Fe₁₁Co (P-6m2), aluminum dopant on an iron site (site 6 of 6), dopant: Al, 9.09%; PBEsol+SOC; electronic DOS in a window of about ±0.4 eV centered on the Fermi energy: 1.322 states/eV per atom; cell spin magnetic moment: 26.52 Bohr magnetons; largest local magnetic moment (spin contribution): 2.605 Bohr magnetons; maximum on-site orbital magnetic moment (absolute value): 0.093 Bohr magnetons
Ga₂Al₂NP₃ (Cm), (0 1 0) surface, 9.1 Å slab; r2SCAN+SOC; surface energy per unit area: 0.78 J/m^2
CsK2AsO4 (I-42m), (100) surface, 15.9 Å film; HSE06; calculated direct band gap: 4.435 eV
Hf4ZnGa (P4/mcc), (101) surface, 6.1 Å film; HSE03; electronic DOS in a window of about ±0.2 eV centered on the Fermi energy: 0.794 states/eV per atom
ordered Sr₀.₅Ca₀.₅UO₄ (P2/m), nitrogen dopant on an oxygen site (site 2 of 4), site fraction 1/16; PBEsol+U; cell spin magnetic moment: 1 Bohr magnetons; largest local magnetic moment (spin contribution): 0.605 Bohr magnetons
Ba3Al4 (Immm), (100) surface, 11.4 Å film; r²SCAN (remark: doubtful: it includes the strain energy of another functional's geometry); surface energy per unit area: 0.73 J/m^2
Sb₈Se₃ (C2/m), tellurium dopant on a selenium site (3-fold site), site fraction 1/9; LDA; electronic DOS in a window of about ±0.4 eV centered on the Fermi energy: 0.180 states/eV per atom
Ba₂AuInO₄ (P4/mmm), neutral vacancy on the barium sublattice, 32-site supercell; PBEsol (remark: doubtful: the moment doesn't fit the electron count, so bands are partly filled on this k-mesh); cell spin magnetic moment: 1.778 Bohr magnetons; largest local magnetic moment (spin contribution): 0.143 Bohr magnetons
Mg₄ZrAg₅ (P4/mmm), (1 1 0) surface, 6.8 Å slab; r2SCAN+SOC; work function: 3.92 eV
SrCa2Te3 (Immm); vdW-DF3-opt2; lowest optical-branch frequency at the BZ center (negative for an imaginary mode): 66.21 1/cm
monoclinic Pt₃Si, (1 1 0) surface, 13.6 Å slab; HISS; electronic DOS in a window of about ±0.2 eV centered on the Fermi energy: 0.335 states/eV per atom
Nb₂WSe₆ (C2/m); LDA; electronic DOS in a window of about ±0.4 eV centered on the Fermi energy: 0.352 states/eV per atom
Sc₂GeSb₂Te₇ (P-3m1), bromine dopant on a tellurium site (next to 3 Sc), site fraction 1/21; PET-OMat-S (machine-learned potential) (remark: doubtful: it includes the strain energy of another functional's geometry); energy of substitution: -0.40 eV
CoNiAgAl₃ (I4/mmm); LDA; mean atomic volume: 12.5 Å3/atom
RuIr₃S₈ (R-3); r²SCAN; ρ: 8.407 g/cm3; mean NN distance: 2.343 Å; a: 8.039 Å; unit-cell parameter c: 9.890 Å; mean separation ⟨d⟩ between iridium and its 6 closest neighbors: 2.358 Å; mean separation ⟨d⟩ between ruthenium and its 6 closest neighbors: 2.342 Å
Hg3Zn3Se4Te2 (Cm), neutral Te vacancy (next to 2 Hg and 2 Zn), 36-atom cell, from the pure elements; HSE06; defect formation energy: 1.60 eV